Calculated properties

When c-boron monophosphide is calculated with evGW0@PBEsol, the calculated electronic band gap is 2.03 eV. In the lab, BP (F-43m) shows a band gap of 2.0 eV (adamantine, 300 K).

We ran HSE06+D3(BJ) on NiSe2 [P-3m1] (+2.4% biaxial strain in the (0001) plane, other dimensions held) and found that its calculated electronic band gap is 0.00 eV.

When Pb3Sn3SeS5 [Cm] (-1.5% biaxial strain in the (100) plane) is calculated with r²SCAN, the calculated electronic band gap is 0.62 eV.

We ran optB88-vdW on CdGaSbTe [No. 160] ((0001) biaxial strain, ε = +2.25%) and found that its calculated electronic band gap is 0.00 eV.